DFT results

When a (0001) slab of rhombohedral scandium indium oxide ScInO₃ (space group R-3, #148) (d_slab = 9.7 Å) is calculated with DFT-PBE, the calculated E_g^dir is 2.799 eV.

We ran DFT-r2SCAN on GeC5 (space group P3m1) and found that its volume is 7.7 Å^3/atom.

We ran LAK on a neutral vacant I site (site 2 of 2) in orthorhombic TlPbI₃ (thallium lead iodide) (space group Cmcm, #63) (periodic cell with 30 atoms) and found that its total spin moment per cell is 1 μ_B and its largest on-site spin moment is 0.246 μ_B.

When an In atom occupying a Ge lattice site (4-fold site) in orthorhombic ordered Ge₁.₅Si₁.₅N₄ (space group Imm2, #44) (1 out of 6) is calculated with SCAN (remark: doubtful: it includes the strain energy of another functional's geometry), the substitution energy E_sub is 2.75 eV.

When trigonal ordered Zr₀.₅Ti₀.₅SiO₄ (space group P3, #143) is calculated with DFT-PBE, the average high-frequency dielectric constant is 2.606, the zero-frequency electronic refractive index (directional average) is 1.614 and the optical anisotropy Δn (n_e − n_o) is 0.008.

We ran DFT-PBE on a (10-10) slab of trigonal cobalt nickel silicide CoNi₂Si₆ (space group P-3m1, #164) (d_slab = 13.2 Å) and found that its E_vac − E_F is 4.76 eV.

We ran DFT-PBE on a P atom occupying an O lattice site (site 2 of 5) in rhombohedral lanthanum yttrium oxide La₅YO₉ (space group R3, #146) (1 out of 18) and found that its substitution energy E_sub is 7.55 eV.

When a 2D sheet of monoclinic ordered InAlSe₁.₅Te₁.₅ (space group Pm, #6) (1-layer-thick film) is calculated with PBE+D4 (remark: doubtful: it includes the strain energy of another functional's geometry), the enthalpy of formation is -0.45 eV/atom.

When a neutral vacant Ga site (site 1 of 2) in triclinic indium gallium aluminum nitride InGa₂Al₃N₆ (space group P1, #1) (periodic cell with 24 atoms) is calculated with DFT-r2SCAN, the total spin moment per cell is 3 μ_B and the largest on-site spin moment is 0.521 μ_B.

When a (110) slab of tetragonal intermetallic Hf₂VRh (space group P4/mmm, #123) (d_slab = 9.1 Å) is calculated with DFT-PBE (remark: doubtful: it includes the strain energy of another functional's geometry), the surface energy γ is 1.88 J/m2.

We ran DFT (LDA) on a sheet of W2MoS6 (space group Cm) (2 layers) (remark: doubtful) and found that its EA is 4.34 eV.

When a (001) slab of orthorhombic platinum silicide (d_slab = 8.9 Å) is calculated with SevenNet-0 (machine-learned potential), the surface energy γ is 0.82 J/m2.

When a neutral vacant La site in orthorhombic sodium lanthanum zirconium oxide NaLaZr₂O₆ (space group Imm2, #44) (periodic cell with 40 atoms) is calculated with DFT-PBEsol, the calculated widest DOS gap near the Fermi level E_F is 3.783 eV and the calculated HOMO-LUMO gap is 0.000 eV.

When a sheet of BiSbS3 (space group C2/m) (2 layers) is calculated with PBEsol+D3, the calculated E_g^dir is 0.494 eV.

We ran DFT (LDA) on monoclinic SO₆I₂ (space group C2/c, #15) and found that its enthalpy of formation is -1.04 eV/atom.

When a (11-20) slab of rhombohedral NiCoGeSi₃ (space group R3m, #160) (d_slab = 3.9 Å) is calculated with r2SCAN+SOC, the E_vac − E_F is 4.68 eV.

We ran rev-vdW-DF2 on a (110) slab of rock-salt indium phosphide (d_slab = 7.8 Å) and found that its surface energy γ is 0.74 J/m2. In experiments on InP (F-43m), the surface energy is 0.86 J/m² (single crystal, (110) face, indentation bend fracture).

When the (110) surface of BN (space group F-43m) (11.5 Å film) is calculated with RPBE (remark: doubtful: it includes the strain energy of another functional's geometry), the surface energy γ is 2.49 J/m2.

When orthorhombic HInO₂ (space group Pmn2₁, #31) is calculated with DFT-r2SCAN, the enthalpy of formation is -1.58 eV/atom.

When a neutral Ti-on-Mg antisite in a sheet of MgTiO₃ (magnesium titanate) (periodic cell with 30 atoms) is calculated with DFT (LDA), the total spin moment per cell is 2 μ_B and the largest on-site spin moment is 0.816 μ_B.

When the (001) surface of SnGeO4 (space group P21/c) (10.2 Å film) is calculated with DFT-PBE, the surface energy γ is 1.24 J/m2.

When a (010) slab of monoclinic Al₆As₄SbP (space group Cm, #8) (d_slab = 18.4 Å) is calculated with DFT-r2SCAN (remark: doubtful: it includes the strain energy of another functional's geometry), the surface energy γ is 0.86 J/m2.

We ran DFT-PBE on a (001) film of HfC (about 9 Å thick, with Ta for the outermost Hf) and found that its average distance from each atom to its closest neighbor is 2.189 angstrom, its geometric thickness (center to center of the outermost atoms) is 6.885 angstrom and its first-neighbor distance from a substitutional site to the film's host atoms is 2.051 angstrom.

When monoclinic ordered Sc₀.₅In₀.₂₅Al₀.₂₅N (space group C2/m, #12) is calculated with DFT-PBE, the calculated widest DOS gap near the Fermi level E_F is 1.639 eV and the calculated HOMO-LUMO gap is 1.639 eV.